{"compound": "BaHf2O5", "space_group": "C2/m", "system": "Hf vacancy, site 4i at 0.29 0 0.13, in the growth that favours it most", "method": "r2SCAN with HSE06 band edges", "ΔH_f (E_F = E_VBM + E_g/2) [eV]": -0.44}